Calculated properties

PBEsol predicts that the (101) surface of Zr4GeSi (P4/mcc) (8.3 Å film) has a surface energy of 2.13 J/m².

r2SCAN+rVV10 gives the (100) surface of Ni2AuIn2 (P4/mbm) (3.4 Å film) a surface energy of 1.59 J/m².